ordered Zr0.5Ti0.5N (P4/mmm) by DFT-PBEsol -> volume 10.7 Å³ per atom
Hf4Zr2Se7S5, sheet by PET-MAD-S 1.6 (machine-learned potential) -> energy of mixing from Hf2ZrS6 and Hf2ZrSe6 as such sheets 1.775 meV/atom
intermetallic Ag6InSn (P4/mmm), substitutional mercury on the indium site, 1 in 4 by AM05 -> density of states within about 0.4 eV of the Fermi level 0.306 states/eV per atom
InSb3Te6, neutral tellurium vacancy (site 1 of 6) in a sheet, 20-atom cell, from the pure elements by PBE+D3 (remark: doubtful: it includes the strain energy of another functional's geometry) -> formation energy 1.17 eV
intermetallic RhCo4Ni2(11-20) surface (R3m), 3.8 Å film by DFT-PBE -> density of states within about 0.2 eV of the Fermi level 1.438 states/eV per atom, spin polarisation near the Fermi level -66.64 %, largest spin moment on one atom 2.004 μB
Bi2O2Se (Fmmm) by DFT-PBE -> computed band gap 0.51 eV
Sn3GeSi2 (P3m1), neutral germanium vacancy, 24-atom cell by DFT-PBE -> mean outward shift of the defect site's first shell of neighbours -0.446 Å, largest shift of a host atom 0.774 Å
PbSi3C3Sn, 2D sheet by DFT-PBE (remark: doubtful) -> density of states within about 0.4 eV of the Fermi level 0.208 states/eV per atom
Nb4SeSTe6, 2D sheet by DFT (LDA) (remark: doubtful) -> work function 5.34 eV
ordered Sb2S1.5Te1.5 (Cm), 2D sheet, 3 layers by PBE+D3 (remark: doubtful) -> work function 5.81 eV
MoSTe (Cm) by DFT-PBE -> computed band gap 0.65 eV
WN (tungsten nitride) (P63/mmc), substitutional niobium on the tungsten site (site 2 of 2), 1 in 16 by DFT-PBE -> density of states within about 0.4 eV of the Fermi level 0.335 states/eV per atom
HfZrGeSnO8 (I-4), neutral interstitial lithium atom, 24-atom cell, from the pure elements by DFT-PBE (remark: doubtful: it includes the strain energy of another functional's geometry) -> formation energy 0.98 eV
ZnSiPAs, (11-20)-cut slab, about 8 Å thick (on the ordered crystal's own axes), with Bi for the outermost As by DFT-PBE -> electron affinity 4.05 eV
4H-SiC(10-10) surface, 8.1 Å film, hydrogen-capped by HSE06@PBE -> electron affinity 1.86 eV
HfSSe (P3m1), neutral interstitial hydrogen atom, 27-atom cell, from the pure elements by DFT-PBE (remark: doubtful: it includes the strain energy of another functional's geometry) -> formation energy 1.02 eV